{"formula": "Rb2MnBr5", "sg": "I4mm", "xc": "r2SCAN+U+rVV10", "volume magnetization μ0M [T]": 0.17}
{"formula": "GdTiSbO6", "sg": "P312", "xc": "DFT-r2SCAN", "volume magnetization μ0M [T]": 0.71}
{"formula": "Co5Ga3", "sg": "Cmmm", "xc": "DFT-r2SCAN", "volume magnetization μ0M [T]": 0.76, "spin polarization P at the Fermi energy [%]": 43}
{"formula": "KPaPuS4", "sg": "Imma", "xc": "r2SCAN+rVV10", "volume magnetization μ0M [T]": 0.33}
{"formula": "Hf2CrB6", "sg": "P6/mmm", "xc": "DFT-r2SCAN", "volume magnetization μ0M [T]": 0.31, "spin polarization P at the Fermi energy [%]": 48}
{"formula": "Cs3La3PuO8", "sg": "R-3m", "xc": "DFT-r2SCAN", "volume magnetization μ0M [T]": 0.14}
{"formula": "Sc6Co2Ru", "sg": "Immm", "xc": "DFT-r2SCAN", "volume magnetization μ0M [T]": 0.008, "spin polarization P at the Fermi energy [%]": -18}
{"formula": "Ti2Ni9Ir", "sg": "C2/m", "xc": "DFT-r2SCAN", "volume magnetization μ0M [T]": 0.18, "spin polarization P at the Fermi energy [%]": -38}
{"formula": "RbK4Pu3O12", "sg": "I4/m", "xc": "r2SCAN+U", "volume magnetization μ0M [T]": 0.18}
{"formula": "CsMnGa2(PO4)3·2H2O", "sg": "C2/c", "xc": "r2SCAN+U", "volume magnetization μ0M [T]": 0.20}
{"formula": "ordered Sr0.8Ca0.2", "sg": "R-3m", "xc": "DFT-r2SCAN", "volume magnetization μ0M [T]": 0.028, "spin polarization P at the Fermi energy [%]": -15}
{"formula": "VS3", "sg": "P21/m", "xc": "r2SCAN+rVV10", "volume magnetization μ0M [T]": 0.019, "spin polarization P at the Fermi energy [%]": 6}